* CuAu₅Si in P4/mmm, #123, (001) surface: the study of adsorption in HSE06+D4 (starting from r2SCAN's structures) ΔE_ads(OH) at the HSE06-D4 level -1.10 eV, HSE06+D4 adsorption energy of oxygen 0.56 eV, E_ads(O) − E_ads(OH) (HSE06+D4) 1.66 eV
* Ba₃Mn₂RuO₉ in R3̄m, #166, (112̄0) surface, slab: large: the study of adsorption in HSE06+D4 (starting from r2SCAN's structures) ΔE_ads(OH) at the HSE06-D4 level -0.599 eV
* ordered inverse spinel Zn₂SnO₄ in P4₁22, #91, (001) surface, slab: large: the study of adsorption in HSE06+D4 (starting from r2SCAN's structures) ΔE_ads(OH) at the HSE06-D4 level 1.66 eV
* LiNiSbO₄ in Imma, #74, (110) surface, slab: large: the study of adsorption in HSE06+D4 (starting from r2SCAN's structures) ΔE_ads(OH) at the HSE06-D4 level 0.56 eV
* Mg₂VO₃ in P3̄m1, #164, (101̄2) surface: the study of adsorption in HSE06+D4 (starting from r2SCAN's structures) ΔE_ads(OH) at the HSE06-D4 level -1.11 eV
* Ti₃Ni₅ in P4/mmm, #123, (110) surface: the study of adsorption in HSE06+D4 (starting from r2SCAN's structures) ΔE_ads(OH) at the HSE06-D4 level -2.19 eV, HSE06+D4 adsorption energy of chlorine -2.59 eV, E_ads(Cl) − E_ads(OH) (HSE06+D4) -0.41 eV
* LaPd₂Au₄ in I4/mmm, #139, (110) surface: the study of adsorption in HSE06+D4 (starting from r2SCAN's structures) ΔE_ads(OH) at the HSE06-D4 level -0.68 eV, HSE06+D4 adsorption energy of oxygen 0.67 eV, E_ads(O) − E_ads(OH) (HSE06+D4) 1.35 eV
* Ni₃Sb₂Te₂ in Cm, #8, (201̄) surface: the study of adsorption in HSE06+D4 (starting from r2SCAN's structures) (remark: on one of two sides that nearly tie) ΔE_ads(OH) at the HSE06-D4 level 0.32 eV, HSE06+D4 adsorption energy of chlorine -0.73 eV, E_ads(Cl) − E_ads(OH) (HSE06+D4) -1.05 eV
* La3YO6 in R-3, (21-34) surface: the study of adsorption in HSE06+D4 (starting from r2SCAN's structures) ΔE_ads(OH) at the HSE06-D4 level 1.25 eV
* Ta5GaB2 in I4/mcm, (211) surface: the study of adsorption in HSE06+D4 (starting from r2SCAN's structures) ΔE_ads(OH) at the HSE06-D4 level -2.802 eV
* ZnTiNb2O8 in C2/c, (010) surface, slab: large: the study of adsorption in HSE06+D4 (starting from r2SCAN's structures) ΔE_ads(OH) at the HSE06-D4 level 1.882 eV
* Zn2Te3O8 in C2/c, (001) surface: the study of adsorption in HSE06+D4 (starting from r2SCAN's structures) ΔE_ads(OH) at the HSE06-D4 level 2.04 eV
* pyrochlore La2Hf2O7 in Fd-3m, (110) surface: the study of adsorption in HSE06+D4 (starting from r2SCAN's structures) ΔE_ads(OH) at the HSE06-D4 level -1.09 eV
* CaCu₂O₄ in I4₁/a, #88, (211) surface: the study of adsorption in HSE06+D4 (starting from r2SCAN's structures) ΔE_ads(OH) at the HSE06-D4 level -0.90 eV
* Ta3GaN in Cmcm, (131) surface: the study of adsorption in HSE06+D4 (starting from r2SCAN's structures) (remark: on one of two sides that nearly tie) ΔE_ads(OH) at the HSE06-D4 level -2.334 eV
* AlGeO3 in P-31m, (10-10) surface: the study of adsorption in HSE06+D4 (starting from r2SCAN's structures) ΔE_ads(OH) at the HSE06-D4 level 1.45 eV